Simulation summary

clean Si(111)-2×2 with adatoms, reaction SiHCl3(g) → SiCl3* + H* (dissociative adsorption; SiCl3 goes to the Si rest atom and H to the Si adatom) at an adatom and the nearest rest atom (bare Si and bare Si), 1.54 nm² supercell / transition-state theory on HSE06-D3(BJ)//r²SCAN+rVV10 (remark: r2SCAN+rVV10 missed its lab check on barriers; a barrierless path may exist) / base-10 log of the elementary-step rate constant, in s⁻¹, from the adsorbed initial state at 800 °C 10.3 / base-10 log of the elementary-step rate constant, in s⁻¹, from the adsorbed initial state at 1000 °C 10.5
low-cristobalite SiO₂(101) with 4.9 single silanol groups per square nanometre, reaction Hf-O-H* + SiH3(NiPr2) → Hf-O-SiH3* + HNiPr2 (next cycle's ligand exchange; following O-H* + HfCl4 → O-HfCl3* + HCl and then O-HfCl3* + H2O → O-HfCl2(OH)* + HCl and then O-HfCl2(OH)* + H2O → O-HfCl(OH)2* + HCl and then O-HfCl(OH)2* + H2O → O-Hf(OH)3* + HCl; the grafted Hf is bonded to one O and one OH of the surface), 1.63 nm² surface cell / transition-state theory on ωB97M-V//r²SCAN+rVV10 (remark: r2SCAN+rVV10 missed its lab check on barriers) / log10[k(100 °C)/s⁻¹], starting from the adsorbed state 7.6 / log10[k(200 °C)/s⁻¹], starting from the adsorbed state 8.5 / log10[k(300 °C)/s⁻¹], starting from the adsorbed state 9.1 / log10[k(400 °C)/s⁻¹], starting from the adsorbed state 9.5
stepped Si(001)-(2×1) with nonrebonded SB steps, H-terminated except at the reaction site, reaction CH3* + H* → CH4(g) (recombinative desorption) at two neighbouring atoms of a step's edge (Si-CH3 and Ge-H), 4.73 nm² surface cell / transition-state theory on HSE06-D3(BJ)//r²SCAN+rVV10 with a CCSD(T) cluster correction (remark: r2SCAN+rVV10 missed its lab check on barriers; a spin crossing wasn't calculated; a state with two lone dangling bonds may have a lower, spin-polarized form) / log k (base 10, s⁻¹), 400 °C -8.9 / log k (base 10, s⁻¹), 600 °C -3.9 / log k (base 10, s⁻¹), 800 °C -0.7 / log k (base 10, s⁻¹), 1000 °C 1.5